Computed values

compound	symmetry	case	method	result
Ba$_{2}$NiGe	R3m, no. 160	neutral barium-site vacancy (V$_\text{Ba}$) (site 2 of 2), vs. pure elements, 28 atoms/cell	PET-OMat-S (machine-learned potential)	formation energy 1.64 eV
Li$_{4}$OBr$_{2}$	Fmmm, no. 69	-	PBEsol+D3	volume 14.4 Å³/atom